Simulation summary

With PBE+D3(BJ), we obtain for trigonal TiPb2S6 (titanium lead sulfide) [P-3m1] (+1.5% biaxial strain in the (0001) plane) a volume per atom of 22.2 Å³ per atom.